[ωB97M-V//ωB97X-D3(BJ)] loss of NH2⁺ from gaseous ZrCl(NH2)⁺ to leave neutral ZrCl (remark: not checked against measurements; a ground state's spin is unsure): dissociation energy at 0 K = 9.06 eV
[HSE06] TiP-type zirconium monoarsenide, crystal structure from r2SCAN: ballistic conductance per area (across the (0001) plane) = 0.214 ×10¹⁵ S/m², ballistic conductance per area (across the (10-10) plane) = 0.283 ×10¹⁵ S/m², ballistic conductance per area (across the (11-20) plane) = 0.289 ×10¹⁵ S/m², ballistic conductance per area (across the (10-11) plane) = 0.280 ×10¹⁵ S/m²